Calculated properties

PET-OMAD-S (machine-learned potential) run on IrTeS2 (space group C2/m, No. 12) finished: maximum zone-centre vibrational frequency of the computational cell = 392.0 1/cm
HSE06+D3 run on TiAs2O6ClF (space group P3, No. 143) finished: maximum zone-centre vibrational frequency of the computational cell = 990.2 1/cm
MACE-MPA-0 (machine-learned potential) run on Y4Te3SeS3 (space group C2, No. 5) finished: maximum zone-centre vibrational frequency of the computational cell = 298.4 1/cm
PET-OMAD-S (machine-learned potential) run on MoSrO4 (space group P21/m, No. 11) finished: maximum zone-centre vibrational frequency of the computational cell = 899.5 1/cm
PET-OMat-S (machine-learned potential) run on RhLi3O4 (space group Cmmm, No. 65), biaxially strained by +2% in the (010) plane finished: maximum zone-centre vibrational frequency of the computational cell = 627.3 1/cm, energy relative to the unstrained structure = 3.513 meV atom⁻¹, mean biaxial stress (tension positive) = 2.939 GPa
HSE06 run on Cd2HgZnSe3S (space group Pmm2) finished: maximum zone-centre vibrational frequency of the computational cell = 264.3 1/cm, mixing energy relative to Cd2HgZnSe4 and Cd2HgZnS4 in the Pmm2 structure = 3.137 meV atom⁻¹
PBEsol run on SbF3 (space group Cmcm, No. 63) finished: maximum zone-centre vibrational frequency of the computational cell = 457.5 1/cm
PBEsol run on AcBaO2Br (space group I4mm, No. 107) finished: maximum zone-centre vibrational frequency of the computational cell = 544.5 1/cm
MACE-MPA-0 (machine-learned potential) run on Co2GaTa (space group I4/mmm, No. 139) finished: maximum zone-centre vibrational frequency of the computational cell = 244.2 1/cm
HSE06 run on Ag2PtPd3S6 (space group P-3m1, No. 164) finished: maximum zone-centre vibrational frequency of the computational cell = 352.9 1/cm, mixing energy relative to Pd2AgS3 and Pt2AgS3 in the P-3m1 structure = -19.51 meV atom⁻¹
SevenNet-l3i5+D3(BJ) (machine-learned potential) run on γ-H4NBr (space group P4/nmm) finished: maximum zone-centre vibrational frequency of the computational cell = 3135 1/cm
r2SCAN+D3(BJ)-ATM run on Mo2CaSrO8 (space group I-4, No. 82) finished: maximum zone-centre vibrational frequency of the computational cell = 904.6 1/cm, mixing energy relative to CaMoO4 and SrMoO4 in the I41/a structure = 8.204 meV atom⁻¹
HSE06 run on BeCuF4 (space group P21/c) finished: maximum zone-centre vibrational frequency of the computational cell = 699.4 1/cm, max. atomic spin moment ms = 0.846 μB
HSE06 run on Cu2Al2Se3S (space group C2) finished: maximum zone-centre vibrational frequency of the computational cell = 414.1 1/cm, mixing energy relative to CuAlSe2 and CuAlS2 in the I-42d structure = 4.730 meV atom⁻¹
r2SCAN+D3(BJ)-ATM run on Cs2Rb2Li2BiSb (space group Pm) finished: maximum zone-centre vibrational frequency of the computational cell = 442.7 1/cm, mixing energy relative to CsRbLiSb and CsRbLiBi in the P21/m structure = 0.187 meV atom⁻¹
PBEsol run on InCdPSe (space group R3m, No. 160) finished: maximum zone-centre vibrational frequency of the computational cell = 333.3 1/cm
r²SCAN run on CdZn3Te4 (space group P-43m, No. 215) finished: maximum zone-centre vibrational frequency of the computational cell = 172.6 1/cm, mixing energy relative to CdTe and ZnTe in the F-43m structure = 11.68 meV atom⁻¹
r²SCAN run on Ba3As2P4N8O6 (space group P-1, No. 2) finished: maximum zone-centre vibrational frequency of the computational cell = 1181 1/cm, mixing energy relative to Ba3P6N8O6 and Ba3As6N8O6 in the P-3 structure = -1.046 meV atom⁻¹
PBEsol run on Ta2O5 (space group Pmmn, No. 59), biaxially strained by +1.5% in the (001) plane finished: maximum zone-centre vibrational frequency of the computational cell = 931.3 1/cm, energy relative to the unstrained structure = 10.07 meV atom⁻¹, mean biaxial stress (tension positive) = 7.787 GPa
PET-OMAD-S+D3(BJ) (machine-learned potential) run on Ag2GaBTe2Se2 (space group C2) finished: maximum zone-centre vibrational frequency of the computational cell = 543.2 1/cm, mixing energy relative to Ag2GaBSe4 and Ag2GaBTe4 in the I-4 structure = 9.969 meV atom⁻¹
PBEsol run on CrAl2N3 (space group C2/m, No. 12), lattice parameters set to Sc2CrN3 values finished: maximum zone-centre vibrational frequency of the computational cell = 578.2 1/cm, max. atomic spin moment ms = 2.604 μB
HSE06+D3 run on CdMg3At8 (space group I-42m, No. 121) finished: maximum zone-centre vibrational frequency of the computational cell = 293.7 1/cm, mixing energy relative to MgAt2 and CdAt2 in the P42/nmc structure = 0.296 meV atom⁻¹
LDA run on AlInGa2As3Sb (space group Amm2) finished: maximum zone-centre vibrational frequency of the computational cell = 329.8 1/cm
rVV10 run on TiAs2O6F2 (space group P-3m1, No. 164) finished: maximum zone-centre vibrational frequency of the computational cell = 954.5 1/cm
HSE06 run on SnInSrH (space group P3m1, No. 156) finished: maximum zone-centre vibrational frequency of the computational cell = 1140 1/cm
r²SCAN run on CuAlCl4 (space group I-4) finished: maximum zone-centre vibrational frequency of the computational cell = 498.9 1/cm
MACE-MPA-0 (machine-learned potential) run on BiAlRbH (space group P3m1, No. 156) finished: maximum zone-centre vibrational frequency of the computational cell = 1464 1/cm
rVV10 run on GeSe (space group P21/m, No. 11), lattice parameters set to SnSe values finished: maximum zone-centre vibrational frequency of the computational cell = 183.8 1/cm
rVV10 run on Pt2ZrS4Se2 (space group Cm, No. 8) (remark: doubtful: the cells may differ in a second way, such as a distortion that only some of them made, so their differences needn't come from the stated change) finished: maximum zone-centre vibrational frequency of the computational cell = 343.1 1/cm, directionally averaged hole effective mass (harmonic mean) = 0.800 m_e
MACE-MPA-0 (machine-learned potential) run on Mg3HgSTe3 (space group Amm2, No. 38) finished: maximum zone-centre vibrational frequency of the computational cell = 299.8 1/cm
MACE-MPA-0 (machine-learned potential) run on Ga2AsSb (space group I-42d) finished: maximum zone-centre vibrational frequency of the computational cell = 230.1 1/cm
PET-OMat-S (machine-learned potential) run on SnPb2STe2 (space group Cm, No. 8) finished: maximum zone-centre vibrational frequency of the computational cell = 169.5 1/cm